DFT results

## aqueous-phase ligand exchange between [Ta(HPO₄)(OH)₃(H₂O)₂] and H₃PO₄ yielding [Ta(H₂PO₄)₂(OH)₃(H₂O)] + H₂O, ligand, in any protonation state: phosphate
PBE0-D3(BJ)/SMD//B3LYP-D4 with 12 explicit outer waters results
remark: not checked against measurements, and ωB97M-V/SMD's mean absolute error on binding constants is 1.8 log units
log K_eq at 25 °C: -1.6